CmIn in P4/mmm, No. 123 was studied in r²SCAN, where its volume equals 27.3 Å³/atom.